MgAl2As2 [R-3m] / PBE / formation energy per atom -0.37 eV atom⁻¹
PdPtSe4 [P21/c] / PET-MAD-S 1.6 (machine-learned potential) (remark: doubtful: it includes the strain energy of another functional's geometry) / formation energy per atom -0.32 eV atom⁻¹
ThRu2Si2 [I4/mmm] / MS2 / formation energy per atom -0.83 eV atom⁻¹
LaOBiS2 [P4/nmm] / PBE (remark: doubtful: it includes the strain energy of another functional's geometry) / formation energy per atom -1.69 eV atom⁻¹
AlGaO3 [R3] / LDA (remark: doubtful: it includes the strain energy of another functional's geometry) / formation energy per atom -2.73 eV atom⁻¹
C2HfTi [P-6m2] / PBE / formation energy per atom -0.81 eV atom⁻¹
NbO8Ta2W [Imm2] / PBEsol / formation energy per atom -2.46 eV atom⁻¹
RuCu3 [R-3m] / r2SCAN (remark: doubtful: it includes the strain energy of another functional's geometry) / formation energy per atom 0.17 eV atom⁻¹
CGePbSn [Pmm2] / PBE / formation energy per atom 0.78 eV atom⁻¹
AsCoRu [P4/nmm] / PET-OMat-S (machine-learned potential) / formation energy per atom -0.07 eV atom⁻¹
Cd3Se2SnTe2 [C2/m] / PBEsol / formation energy per atom -0.37 eV atom⁻¹
Cd3Ga8 [Immm] / PBEsol (remark: doubtful: it relaxed to a cell whose proportions differ from the given one's by over 8%) / formation energy per atom 0.10 eV atom⁻¹
B2NP [P3m1] / LDA (remark: doubtful: it includes the strain energy of another functional's geometry) / formation energy per atom -0.22 eV atom⁻¹
N2NbZr [P-6m2] / PBEsol / formation energy per atom -1.82 eV atom⁻¹
Ba2LaLiO12Ti4 [I4/mmm] / LDA / formation energy per atom -3.48 eV atom⁻¹
Ga5InP6 [Cm] / PET-MAD-S 1.6 (machine-learned potential) / formation energy per atom -0.48 eV atom⁻¹
Ca2Y2CSb2 [P-6m2] / PET-MAD-S 1.6 (machine-learned potential) / formation energy per atom -0.64 eV atom⁻¹
AlPO4 [P-421m] / PBEsol / formation energy per atom -2.25 eV atom⁻¹ [experiment: AlPO4 (phase not stated): formation enthalpy = -1733.8 kJ/mol, or -2.9949 eV/atom (single crystal, 298 K)]
Li2NbBiO6 [R3], R3 order with 50% unlike pairs / PBE (remark: doubtful: it includes the strain energy of another functional's geometry) / formation energy per atom -1.74 eV atom⁻¹
AgNi4PdSn2 [R3m] / LAK (remark: doubtful: it includes the strain energy of another functional's geometry) / formation energy per atom 0.16 eV atom⁻¹
N12Ta5V5 [P321] / PBE (remark: doubtful: it includes the strain energy of another functional's geometry) / formation energy per atom -1.04 eV atom⁻¹
PtS2Se2Ti [C2/m] / PET-OMat-S (machine-learned potential) (remark: doubtful: it includes the strain energy of another functional's geometry) / formation energy per atom -0.71 eV atom⁻¹
Cd3MnTe4 [Pmm2] / r2SCAN / formation energy per atom -0.58 eV atom⁻¹
Sn3Si4C3Ge4 [R3m] / rVV10 / formation energy per atom 0.38 eV atom⁻¹